formula	symmetry	method	density ρ [g cm⁻³]	lattice parameter a [Å]	b lattice parameter [Å]	mean Hg-site bond distance (CN = 4) [Å]
Hg$_{4}$STe$_{3}$	Amm2	r2SCAN meta-GGA	7.649	4.540	9.101	2.782